First-principles data

* amorphous InGaZnO$_{4}$ cooled from the melt at 3 K/ps, O atom (bonded to 1 In and 2 Ga; 2.98 Å from the defect) at an O vacancy holding one H (charge -1; as H on metal; the missing O was bonded to 2 In, 1 Ga and 1 Zn; nearest metals In at 1.3 Å, In at 2.1 Å, Ga at 2.3 Å, Zn at 2.7 Å and Ga at 3.4 Å): LAK on r2SCAN geometries (remark: such values missed their lab check; a learned potential made the glass; metals trap two of the electrons, and in HSE06 such forms are almost never as stable as charge +1) quadrupole coupling C_Q of ¹⁷O 3.55 MHz